| crystal | symmetry | case | method | result |
|---|---|---|---|---|
| zirconium titanium vanadium carbide ZrTi$_3$V$_2$C$_6$ | C2/m | - | GGA-PBEsol | density of states within about 0.4 eV of the Fermi level 0.356 states/eV per atom; shear modulus (Hill average) 190.9 GPa; Young's modulus (Hill average) 464.8 GPa; Poisson's ratio (Hill average) 0.217; longitudinal speed of sound in a polycrystal 9.651 km/s; transverse speed of sound in a polycrystal 5.801 km/s |
| W-Mo-Ru-Ir compound WMoRuIr | Pmmm | neutral Ir vacancy, supercell size: 32 atoms | r²SCAN | density of states within about 0.4 eV of the Fermi level 0.732 states/eV per atom |
| TaNbW6 | Cmmm | neutral Nb-on-Ta antisite, 32-atom cell | GGA-PBEsol | density of states within about 0.4 eV of the Fermi level 0.419 states/eV per atom |
| La4AgGa | P4/mcc | - | OFR2 | density of states within about 0.4 eV of the Fermi level 1.321 states/eV per atom |